Calculated properties

compound & space group & case & theory & remark & result & lab value \\
\hline
Sn3As2Se6 & P-3 & neutral Se vacancy, 33-atom cell & DFT (PBEsol) & - & density of states within about 0.4 eV of the Fermi level 0.083 states/eV per atom & - \\
Nb3WMo4 & P4/mmm, No. 123 & neutral missing Mo atom (14-fold site), 32-atom supercell & DFT (PBEsol) & - & density of states within about 0.4 eV of the Fermi level 0.697 states/eV per atom & - \\
Ca6In2O & Fm-3m, No. 225 & S substituting for O, sublattice concentration 1/4 & OFR2 & doubtful & density of states within about 0.4 eV of the Fermi level 0.693 states/eV per atom & - \\
Hf4Zr2C3N3 & Pmm2, No. 25 & neutral missing Hf atom (site 1 of 4), 24-atom supercell & HSE06 hybrid DFT & - & density of states within about 0.4 eV of the Fermi level 0.117 states/eV per atom & - \\
La6PS5 & C2/m, No. 12 & - & r²SCAN+SOC & - & density of states within about 0.4 eV of the Fermi level 0.494 states/eV per atom & - \\
Ca3Pd8Au & Cm, No. 8 & - & r²SCAN+SOC & - & density of states within about 0.4 eV of the Fermi level 0.541 states/eV per atom & - \\
1T-TiSe2 & P-3m1 & V substituting for Ti, 1 in 9 & r²SCAN+D3(BJ)-ATM & - & density of states within about 0.4 eV of the Fermi level 0.300 states/eV per atom; spin polarisation near the Fermi level 34.83 %; net spin moment of the cell 1.522 μB; largest spin moment on one atom 1.529 μB & - \\
Mn6BGe2 & P-62m, No. 189 & - & DFT (PBEsol) & - & density of states within about 0.4 eV of the Fermi level 0.878 states/eV per atom; spin polarisation near the Fermi level 46.48 %; largest spin moment on one atom 2.235 μB & - \\
Y2Ir4NiGa3 & C222, No. 21 & Ge substituting for Ga (4-fold site), sublattice concentration 1/9 & HISS & - & density of states within about 0.4 eV of the Fermi level 0.383 states/eV per atom & - \\
Ta2NbSb & P42/mmc, No. 131 & - & HSE06 hybrid DFT & - & density of states within about 0.4 eV of the Fermi level 0.374 states/eV per atom & - \\
TaNb4Cu4Si4 & I4/m, No. 87 & Ag substituting for Cu, sublattice concentration 1/8 & DFT-LDA & - & density of states within about 0.4 eV of the Fermi level 0.336 states/eV per atom & - \\
MgPt12Ga3 & P4/mmm, No. 123 & - & SOGGA & - & density of states within about 0.4 eV of the Fermi level 0.629 states/eV per atom & - \\
Cu3Au-type Pt3In & - & Pb substituting for In, Pb doping level: 25% & vdW-DF2 & - & density of states within about 0.4 eV of the Fermi level 0.751 states/eV per atom & - \\
ZrCu2Zn & Fm-3m, No. 225 & neutral missing Cu atom, 32-atom supercell & rMS-RPBEl & - & density of states within about 0.4 eV of the Fermi level 0.428 states/eV per atom & - \\
Sc8SnSb5 & I-4, No. 82 & Bi substituting for Sb (site 1 of 2), sublattice concentration 1/10 & HSE06 hybrid DFT & - & density of states within about 0.4 eV of the Fermi level 0.800 states/eV per atom & - \\
Lu5Rh3 & P63/mcm, No. 193 & - & r²SCAN+SOC & - & density of states within about 0.4 eV of the Fermi level 0.650 states/eV per atom & - \\
CoPd3 & P4/mmm & - & r2SCAN meta-GGA & doubtful: the cells may be in different spin or electronic states, so their differences needn't come from the stated change & density of states within about 0.4 eV of the Fermi level 0.951 states/eV per atom; spin polarisation near the Fermi level -53.22 %; largest spin moment on one atom 2.273 μB & CoPd3 (phase not stated): ordered moment 1.92 μB (for Co, neutron diffraction) \\
Sc4AgAl3 & Pmmm, No. 47 & neutral Al-on-Sc antisite (next to 8 Al), 32-atom supercell & r2SCAN meta-GGA & - & density of states within about 0.4 eV of the Fermi level 0.613 states/eV per atom & - \\
Y3AuZn2 & P4/mmm, No. 123 & neutral missing Zn atom, 24-atom supercell & mBEEF & - & density of states within about 0.4 eV of the Fermi level 0.716 states/eV per atom & - \\
Ti3TaWC5 & R3m, No. 160 & neutral Ta-on-Ti antisite (site 3 of 3), 40-atom supercell & HSE06 hybrid DFT & - & density of states within about 0.4 eV of the Fermi level 0.202 states/eV per atom & - \\
Ca2Pt3InAl4 & P-4m2, No. 115 & - & HSE06 hybrid DFT & - & density of states within about 0.4 eV of the Fermi level 0.384 states/eV per atom & - \\
TaPt3S4Se4 & P3m1, No. 156 & Br substituting for S (site 4 of 4), sublattice concentration 1/12 & HSE12s & - & density of states within about 0.4 eV of the Fermi level 0.146 states/eV per atom & - \\
CaSc2In9 & P4/mmm, No. 123 & neutral missing In atom (site 2 of 4), 24-atom supercell & HSE06 hybrid DFT & doubtful & density of states within about 0.4 eV of the Fermi level 0.423 states/eV per atom & - \\
TiVW4N6 & Pm & neutral C interstitial, 24-atom cell & DFT (PBEsol) & - & density of states within about 0.4 eV of the Fermi level 0.378 states/eV per atom & - \\